DFT results

LiVCoAl (space group F-43m) (+2.4% biaxial strain in the (001) plane) was studied in DFT-r2SCAN, where its energy relative to the unstrained cell equals 11.63 meV/atom and its mean in-plane stress, positive in tension equals 6.428 GPa.
Within PET-OMat-S+D3(BJ) (machine-learned potential), AgHSe (space group Aem2) (remark: without LO-TO splitting) is found to have a highest zone-center phonon of 2256 cm⁻¹.
the thallium telluride Tl2Te5 (space group I4/m) was studied in DFT-HSE06, where its calculated smallest direct gap equals 0.749 eV.
intermetallic ScPtAgIn (space group F-43m) was studied in DFT-r2SCAN, where its density of states within about 0.2 eV of the Fermi level equals 0.479 states/eV per atom, its mean Fermi velocity equals 6.038 10⁵ m/s, its Drude plasma energy (mean over directions) equals 5.147 eV and its resistivity times mean free path, ρλ (mean over directions) equals 12.11 10⁻¹⁶ Ω m².